Simulation summary

Calculations on Cd5OTe4 in I-4m2, tetragonal with DFT-PBEsol yield an enthalpy of formation of -0.43 eV per atom.

With DFT-PBEsol, we obtain for AuAgLa2O6 in Pm, monoclinic (remark: doubtful) a total (electronic + ionic) dielectric constant of 14.7.

With DFT-HSE06, we obtain for Ni4Nb in I4/m, tetragonal (at the lattice parameters of NbPt4) a theoretical band-gap energy of 0.00 eV.

Calculations on OsScLa in P4/nmm, tetragonal with PET-MAD-S 1.6 (machine-learned potential) (remark: doubtful: it relaxed to a cell whose proportions differ from the given one's by over 8%; without LO-TO splitting) yield a top zone-centre optical mode of 267 cm^-1.

Calculations on Co2LuCaGe2 in C2/m, monoclinic with PET-OMat-S (machine-learned potential) yield a highest Γ-point phonon frequency of the simulation cell of 227.0 cm^-1.

Calculations on TiZr3O in Pm-3m, cubic with DFT (LDA) yield a density of electronic states g(E) within roughly 0.2 eV on either side of the Fermi level of 0.811 states/eV per atom.

Calculations on W4Cu in I4/m with DFT-PBEsol yield a G_VRH of 84.65 GPa, an E_VRH of 230.7 GPa, an elastic stiffness c11 of 405.1 GPa, an elastic stiffness c12 of 183.2 GPa, an elastic stiffness c13 of 239.5 GPa and an elastic stiffness c33 of 391.6 GPa.

Calculations on GaInSSe2 in Cc, monoclinic with DFT-r2SCAN yield an average ε∞ of 6.307 and a long-wavelength refractive index n∞ averaged over polarisation directions of 2.511.